2H-MoS₂, Re-on-Mo substitution; r²SCAN+rVV10 with HSE06 band edges (remark: spin-orbit coupling matters here, and is left out; less sure for a partly filled d or f shell); (1+/0) defect level above the top of the valence band 1.08 eV; (1+/0) defect level below the bottom of the conduction band 0.40 eV
monoclinic HfO₂, Se-on-O substitution, O site with 3 Hf ligands, mean bond length 2.08 Å, net spin moment 1 μB when the charge is +3 and 0 μB when it is +2; DD-r²SCAN (remark: it has rearranged away from the named sites; one charge is never the lowest (negative U)); (3+/2+) defect level above the top of the valence band 1.64 eV; (3+/2+) defect level below the bottom of the conduction band 4.94 eV
4H-SiC, Ru-on-C substitution, 2a site, CN = 4 (Si), d_avg = 1.89 Å; r²SCAN with HSE06 band edges (remark: less sure for a partly filled d or f shell; the host's gap may be too narrow); (2+/1+) defect level above the top of the valence band 0.63 eV; (2+/1+) defect level below the bottom of the conduction band 2.51 eV; (1+/0) defect level above the top of the valence band 0.95 eV; (1+/0) defect level below the bottom of the conduction band 2.19 eV
β-Si₃N₄, Ir-on-Si substitution, spin state with total moment 1 μB for defect charge -4 and 0 μB for defect charge -5; DD-r²SCAN (remark: an unsure charge correction); (4-/5-) defect level above the top of the valence band 6.11 eV; (4-/5-) defect level below the bottom of the conduction band 0.84 eV
substitutional Fe on the W site in freestanding 2H-WS₂ monolayer; r²SCAN+rVV10 + SOC (remark: such values missed their lab check); (1+/0) defect level above the top of the valence band 0.05 eV; (1+/0) defect level below the bottom of the conduction band 1.66 eV; (+1/0) charge transition level relative to the vacuum level -5.67 eV; (0/1-) defect level above the top of the valence band 1.09 eV; (0/1-) defect level below the bottom of the conduction band 0.62 eV; (0/-1) charge transition level relative to the vacuum level -4.63 eV
diamond cubic Si, Ga-Ga pair (Ga_Si–Ga_Si), most stable configuration of each charge state; DFT (r2SCAN) (remark: the pair may not be bound); (1-/2-) defect level above the top of the valence band 0.68 eV; pressure coefficient of the (-1/-2) charge transition level with respect to the valence band edge -5 meV/GPa; pressure coefficient of EC − ε(-1/-2) -13 meV/GPa
an adatom of Ti on free-standing monolayer h-BN; hybrid DFT (HSE06) (remark: such values missed their lab check); (2+/1+) defect level above the top of the valence band -1.12 eV; (+2/+1) charge transition level relative to the vacuum level -7.69 eV; (1+/0) defect level above the top of the valence band 2.49 eV; (+1/0) charge transition level relative to the vacuum level -4.08 eV
O at an interstitial site in a-InGaZnO₄, at a site where it rests at charge 0 as a peroxide ion, with O bonded to Zn at 1.97 Å, Zn at 2.02 Å, In at 2.52 Å, and O bonded to Ga at 1.92 Å, In at 2.23 Å; hybrid DFT (HSE06) (remark: a learned potential made the glass; not checked against measurements, and a related check on crystals missed; one site in one model); (0/2-) defect level above the top of the valence band 1.67 eV